compound; symmetry; system; method; remark; result
3C-SiC; F-43m; K on Si's site; DFT (r2SCAN); this charge state isn't settled; "minimum K–C interatomic distance in charge state +1 2.32 Å; displacement of K from the lattice site in charge state +1 0.04 Å"
the Σ17 (223)[1-10] symmetric tilt grain boundary in L12 Al3Sc; -; -; DFT (r2SCAN); -; "minimum Al-Al internuclear distance 2.66 Å; shortest aluminum-scandium distance 2.74 Å; minimum Sc-Sc internuclear distance 3.67 Å"
3C-SiC (F-43m) with Al on 0.926% of the C sites (4.5×10²⁰ cm⁻³); -; periodic array of neutral dopants, at the undoped r2SCAN lattice, no spin-orbit coupling; DFT (r2SCAN); not checked against measurements; "computed mean energy of the in-gap dopant band (majority spin, VBM = 0) 0.93 eV; computed low-energy edge of the spin-majority impurity band (IB) in the forbidden gap, measured from the VB top 0.87 eV; computed top of the spin-up (majority) in-gap impurity band, referenced to the valence band top 0.99 eV; occupation of the spin-up (majority) impurity band in the bandgap 100 %; Al contribution to the majority-spin impurity band in the band gap 19 %; contribution of the atoms neighboring Al to the majority-spin in-gap impurity band 29 %"
the reaction CHNH* → CH* + NH* on Al/Ir-terminated IrAl(110); -; -; RPBE//rev-vdW-DF2; not checked against measurements; reaction energy at infinite separation of the adsorbed species 0.31 eV
α-Ga₂O₃; -; antimony substitutional on gallium; DD-RSH-CAM; a further charge may be stable; "highest thermodynamically stable charge state 2 e; lowest stable defect charge state 0.00 e"
the reaction CH3NH2* → CH2NH2* + H* on Si-terminated HfSi(210) (axes b < c < a); -; -; harmonic transition-state theory on r2SCAN+rVV10//rev-vdW-DF2; the same calculation in rev-vdW-DF2 missed its lab check on barriers; "log10 kf(200 °C) in s⁻¹ -0.7; log10 kf(300 °C) in s⁻¹ 1.6; log10 kf(400 °C) in s⁻¹ 3.2; log10 of the reverse rate coefficient in s⁻¹ per surface site at 300 °C, for unit coverages of the reacting species 7.9; reactive sticking coefficient at 300 °C (log10) -1.4"
formation of Br⁻ and neutral AlBr₂(py) by DEA to AlBr₃(py) in the gas phase; -; py: pyridine; ωB97M-V//ωB97X-D3(BJ); not checked against measurements; thermodynamic energy threshold E_thr at 0 K 1.38 eV
clean Ru(0001) surface; -; C atom (bonded to 2 O and C) of intact adsorbed tBuCOOH, adsorption density 0.99 nm⁻²; RPBE ΔSCF on r2SCAN+rVV10 geometries; its lab check passed, but had no case like this; C 1s core-level binding energy relative to EF (calibrated against one experimental peak) 287.18 eV
fluorinated wurtzite ZnO(10-10), with 11.9 F per nm²; -; "surface Zn atom (bonded to 3 F and O; 1.4 Å below the surface's top heavy atom; one of 4 alike)"; r2SCAN ΔSCF on r2SCAN+rVV10 geometries; "its lab check passed, but had no case like this; the surface is metastable, as it has a lower form; its calibration, in a metal, may not carry over"; Zn 2p3/2 photoelectron peak position on a vacuum-referenced binding-energy scale calibrated with one experimental line 1028.73 eV
fluorite-type CoSi₂; Fm3̄m; rhenium substitutional on cobalt; DFT (PBEsol); not checked against measurements; "trace of the relaxation volume tensor 9.5 Å3; lower bound over defect orientations of the formation energy change per unit tensile biaxial strain in the (001) plane -181 meV/%; largest (most positive or least negative) strain derivative of the formation energy among defect orientations, (001) biaxial tension -45 meV/%; dE_f/dε for uniaxial stress ∥ [100] (ε > 0 in tension, min. over orientations) -56 meV/%; strain sensitivity of the defect formation energy under [100] uniaxial tensile stress, signed maximum over orientations 29 meV/%"
the aqueous cleavage of the Ge-H bond of GeH(GeH3)2-H (a cluster model of germanium) by OH⁻; -; 6 further explicit waters, etchant at 1 mol/L, direct path with no adduct; ωB97M-V/SMD//B3LYP-D4; "this method missed its lab check; the change with temperature is unreliable; ωB97M-V's barriers for Ge and SiGe are far above those from measured etch rates"; "Gibbs free energy of activation ΔG‡ at 80 °C for the greatest climb from the reactants or any previously reached minimum 126.7 kJ/mol; log10 k (Eyring, per bond, k in s⁻¹, 80 °C, 1 M etchant) -5.9"
amorphous In-Ga oxide (In:Ga = 1:1); -; "O atom (bonded to 2 In and 2 Ga; 3.90 Å from the defect) at an O vacancy holding one H (charge +1; as H on metal; the missing O was bonded to 3 In; nearest metals In at 2.0 Å, In at 2.2 Å, In at 2.5 Å, Ga at 3.4 Å and In at 3.4 Å)"; DFT (r2SCAN); "not checked against measurements; a learned potential made the glass; without the cell's charged background, about 0.2 eV higher per unit of positive charge; with the core hole its sign may differ"; "O 1s XPS binding energy shift (initial-state approximation) referenced to the mean of all O sites in the defect-free film 0.12 eV; ΔEB(O 1s, initial state) with respect to the same site in the defect-free cell 0.07 eV"
the gas-phase dissociation LuI2 → LuI + I; -; -; B2GP-PLYP-D3(BJ)//ωB97X-D3(BJ); not checked against measurements; bond dissociation energy (BDE) at 0 K 3.00 eV
clean Mo(110) surface; -; 1-hexyne adsorbed, slab cell with a surface area of 1.12 nm²; transition-state theory on optB88-vdW//r2SCAN+rVV10; not checked against measurements; "Arrhenius activation energy of molecular desorption at 250 °C 4.12 eV; log10 of the rate constant for non-dissociative desorption in s⁻¹ at 150 °C -29.9; log10 of the rate constant for non-dissociative desorption in s⁻¹ at 250 °C -20.5; log10 of the rate constant for non-dissociative desorption in s⁻¹ at 350 °C -14.2; log10 of the rate constant for non-dissociative desorption in s⁻¹ at 450 °C -9.6"
ligand substitution [Ru(HO₂)₂(H₂O)₄]⁺ + HO₂⁻ → [Ru(HO₂)₃(H₂O)₃] + H₂O in aqueous solution; -; ligand, in any protonation state: peroxide; ωB97M-V/SMD//B3LYP-D4 with 12 explicit outer waters; "this method missed its lab check; the method's mean absolute error on like measurements is 1.8 log units"; "base-10 logarithm of the binding constant K at 25 °C 6.2; standard Gibbs energy of reaction (ΔrG°) at 25 °C -35.3 kJ/mol"
Ga dangling bond (back-bonds to two As and one O) near Al₂O₃ on In₀.₅Ga₀.₅As(001) with a cation-terminated surface; -; 0.5 Å into the In0.5Ga0.5As from interface 2, the lower cation-terminated (001) face of In0.5Ga0.5As against Al2O3, total charge 0, reaction: Ga-H + H2O → Ga-OH + H2; DFT (r2SCAN); "one path at one site in one model; an end point may not be fully relaxed; more than one step, with one saddle converged; not checked against measurements"; E(TS) w.r.t. isolated passivated site (q = 0) + gas-phase H₂O 0.25 eV
O-site N dopant in amorphous InGaZnO (In/Ga/Zn = 4/1/1); -; relative to half a molecule each of N₂ and O₂, electron chemical potential at the CBM, O site with original nearest neighbours Ga at 1.85, 1.87 Å and In at 2.13 Å; HISS; "a learned potential made the glass; not checked against measurements, and a related check on crystals missed; a single hole may be bound too weakly; one site in one model"; formation energy in charge state 0 4.58 eV
ZnGaInO₄; P2/m; nitrogen substitutional on oxygen neighboring a tungsten substitutional on indium, Ga and Zn ordered in rows, charge +2, Cs symmetry, atom: the defect's N, with 1 W, 1 Ga and 2 In as neighbours; DFT (r2SCAN); -; "Einstein wavenumber ν̃_E in the stiffest direction with the remaining atoms held fixed 870 cm⁻¹; middle principal Einstein frequency of the atom with the rest of the lattice held fixed 411 cm⁻¹; Einstein wavenumber along the softest principal axis (all other atoms fixed) 377 cm⁻¹"
pseudomorphic Zn on a WS₂ monolayer; -; 1 ML thick; r2SCAN+rVV10; -; "Φ 3.94 eV; nearest-neighbour distance between first-layer atoms and substrate S atoms 2.76 Å; Bader charge per atom in the first layer 0.08 e; magnitude of the Hirshfeld spin moment per top-layer atom 0.00 Bohr magnetons"
conversion of aqueous [Ru(H₂O)₆]²⁺ to [Ru(CH₂N₅)(H₂O)₅]⁺ by uptake of CH₂N₅⁻ and loss of H₂O; -; ligand, in any protonation state: 5-aminotetrazolate; r2SCAN-D4/SMD//B3LYP-D4 with 12 explicit outer waters; "the same calculation in ωB97M-V/SMD missed its lab check; the method's mean absolute error on like measurements is 1.9 log units; a structure keeps a stray imaginary mode"; base-10 logarithm of the binding constant K at 25 °C 14.7
the reaction CH3N(C)CH2CN(CH2)CH3* → CH3N(C)CH2CN(CH)CH3* + H* on Ni(111); -; -; rev-vdW-DF2; not checked against measurements; reaction energy at infinite separation of the adsorbed species -0.06 eV
second transition state (TS2) in the mechanism by which HF cleaves the Si–Ge bond of Si(GeH₃)₂F-GeH₃ (a cluster representing SiGe) in water; -; "3 further explicit waters, etchant at 1 mol/L, associative path; at this point: Si-Ge breaks and H transfer"; ωB97M-V/SMD//B3LYP-D4; -; "Wiberg bond order between the central Si and the leaving Ge 0.28; q_IAO(central Si) 1.12 e; leaving Ge atom charge (IAO) -0.32 e"
PdLi₂Sb; F4̄3m; -; DFT (PBEsol); -; lattice constant a 6.294 Å
gas-phase reaction Cu(acac)(NH3) → Cu(acac) + NH3; -; acac: acetylacetonato; ωB97M(2)//PBE0-D3(BJ); this method missed its lab check; bond dissociation energy at 298 K (as an enthalpy) 122.9 kJ/mol